Computed values

HZO (HfZrO4) [Cmmm, No. 65] by PBE → relative energy vs. the C2/m polymorph -40.19 meV/atom
Bi-IV [Cmce] by PBEsol (remark: doubtful: it includes the strain energy of another functional's geometry) → relative energy vs. the C2/m polymorph 12.17 meV/atom
corundum-type gallium oxide by LDA (remark: doubtful: it includes the strain energy of another functional's geometry) → relative energy vs. the C2/m polymorph 0.76 meV/atom
aluminum tantalate (AlTaO4) [Cmmm, No. 65] by r2SCAN (remark: doubtful: it includes the strain energy of another functional's geometry) → relative energy vs. the C2/m polymorph 48.82 meV/atom
paraelectric lithium niobate [R-3c, No. 167] by vdW-DF-cx (remark: doubtful: it includes the strain energy of another functional's geometry) → relative energy vs. the C2/m polymorph -34.38 meV/atom
alumina (Al2O3) [R3m, No. 160] by PET-MAD-S 1.6 (machine-learned potential) → relative energy vs. the C2/m polymorph 84.51 meV/atom
NiPd [Pm-3m, No. 221] by PBEsol (remark: doubtful: it includes the strain energy of another functional's geometry) → relative energy vs. the C2/m polymorph 47.99 meV/atom
TiZrN2 [R-3m, No. 166] by r2SCAN (remark: doubtful: it includes the strain energy of another functional's geometry) → relative energy vs. the C2/m polymorph -1.34 meV/atom
NbTiN2 [I4_1/amd, No. 141] by PET-OMAD-S (machine-learned potential) → relative energy vs. the C2/m polymorph 1.51 meV/atom
MgAg2 [C2/c] by PET-OMAD-S (machine-learned potential) → relative energy vs. the C2/m polymorph -61.91 meV/atom
bismuth monoiodide (BiI) [P6_3/mmc, No. 194] by optB88-vdW (remark: doubtful: it includes the strain energy of another functional's geometry) → relative energy vs. the C2/m polymorph 732.2 meV/atom
rock-salt titanium monoxide by LDA (remark: doubtful: it includes the strain energy of another functional's geometry) → relative energy vs. the C2/m polymorph 170.9 meV/atom